With HSE06 ΔSCF on r²SCAN geometries, we obtain for a Ga atom (with a share of the trapped electrons; neighbours O at 1.89, 1.90 and 1.97 Å; nearest metal Ga at 2.43 Å; 1.75 Å from the defect) at an O vacancy holding one H (charge -1; as H on metal; the missing O was bonded to 3 Ga; nearest metals Ga at 1.2 Å, Ga at 1.8 Å, Ga at 2.8 Å, Ga at 2.9 Å and Zn at 3.5 Å) in amorphous Ga-Zn oxide (Ga:Zn = 2:1) (remark: not checked against measurements; a learned potential made the glass; metals trap two of the electrons; without the cell's charged background, about 0.2 eV higher per unit of positive charge) a Ga 2p XPS binding energy shift vs. the mean over Ga atoms in the defect-free film of -0.51 eV. Calculations on a Ga atom (neighbours O at 1.83, 1.83, 1.86 and 1.90 Å; nearest metal Ga at 3.07 Å) in amorphous Ga2O3 (defect-free, quenched sample 5) with LAK ΔSCF on r²SCAN geometries (remark: not checked against measurements; a learned potential made the glass) yield a Ga 2p XPS binding energy shift vs. the mean over Ga atoms in the defect-free film of 0.12 eV. Calculations on the nearest metal to an H on metal at an O vacancy holding two H (charge +2) in amorphous indium-gallium oxide (1:5 In:Ga) with r²SCAN ΔSCF (remark: not checked against measurements; a learned potential made the glass; without the cell's charged background, about 0.2 eV higher per unit of positive charge; some sites include a lasting rearrangement of the glass) yield an average Ga 2p binding energy shift for 9 sites occupied by Ga, with respect to the Ga average in the defect-free film of 0.23 eV, a Ga 2p CLS (min. of 9 Ga sites, site BE minus average Ga BE in the defect-free film) of -0.09 eV, a maximum ΔEB(Ga 2p) over 9 Ga-occupied sites, referenced to the mean for Ga in the defect-free film of 0.56 eV, a chemical shift of the Ga 2p binding energy with respect to its average in the defect-free film, averaged over the 4 Ga atoms bound to 3 O and 1 H of 0.35 eV and a chemical shift of the Ga 2p binding energy with respect to its average in the defect-free film, averaged over the 5 Ga atoms bound to 4 O and 1 H of 0.13 eV. With HSE06 ΔSCF on r²SCAN geometries, we obtain for a Ga atom (neighbours O at 1.86, 1.88, 2.00 and 2.01 Å; H at 1.90 Å; nearest metal In at 3.17 Å; 1.9 Å from the defect) at an O vacancy holding one H (charge +1; as H on metal; the missing O was bonded to 2 In and 1 Ga; nearest metals Ga at 2.0 Å, In at 2.1 Å, In at 2.2 Å, In at 3.4 Å and In at 3.6 Å) in amorphous indium-gallium oxide (2:1 In:Ga) (remark: not checked against measurements; a learned potential made the glass; includes a lasting rearrangement of the glass; without the cell's charged background, about 0.2 eV higher per unit of positive charge) a Ga 2p XPS binding energy shift vs. the mean over Ga atoms in the defect-free film of 0.48 eV. Calculations on a Ga atom (bonded to 2 O at 1.84 to 1.85 Å and 2 As at 2.42 to 2.46 Å; 1.9 Å from the defect's centre; 0.9 Å into the In0.5Ga0.5As from the interface) at an O vacancy (charge +2; at the interface) in a stack of Al2O3 on cation-terminated In0.5Ga0.5As(001) with r²SCAN ΔSCF on HSE06 geometries (remark: atoms' shifts narrowly missed their lab check; one small model of the interface; the alloy is an ordered stand-in) yield a change in the same atom's Ga 2p binding energy on introducing the defect of 0.44 eV.